Computed values

InGaZnO<sub>4</sub> (P2/m), O–Al defect pair (O<sub>i</sub>–Al<sub>Ga</sub>), Ga and Zn ordered in rows, charge -2, atom: Ga with 5 O at 1.87 to 1.97 Å, 1.9 Å from the defect by HSE06 ΔSCF on r²SCAN geometries (remark: such values missed their lab check, which had only other elements) => Ga 2p binding energy shift with respect to the pristine bulk -1.10 eV
bare Mo(110), reaction Si(nPr)(OMe)3 → Si(nPr)(OMe)2* + OMe* (Si(nPr)(OMe)3 = trimethoxy(propyl)silane), 1.12 nm² cell by RPBE//r²SCAN+rVV10 (remark: r2SCAN+rVV10 missed its lab check on barriers; a lower path may exist) => ΔE<sub>TS</sub> (vs. separated reactants) 0.34 eV, largest barrier from a minimum on the path itself 0.02 eV
aqueous conversion of [Ga(C6H4O2)2(H2O)]⁻ (trigonal bipyramidal, singlet, ligand bound by 4 phenolic O) to [Ga(C6H4O2)2]⁻ (tetrahedral, singlet, ligand bound by 4 phenolic O), balanced by liquid water; ligand, in any protonation state: catecholate by r²SCAN-D4/SMD//B3LYP-D4 with no outer waters (remark: not checked against measurements) => standard free energy change ΔG° at 25 °C 8.3 kJ mol⁻¹
TaF3 adsorbed on Si-terminated TaSi2(10-12) by RPBE//rev-vdW-DF2 (remark: the same calculation in rev-vdW-DF2 missed its lab check; some starts fell apart, so it may be short-lived) => chemisorption or physisorption energy (negative if bound) -2.21 eV, formation energy relative to Ta(s), HF(g) and H<sub>2</sub>(g) -3.12 eV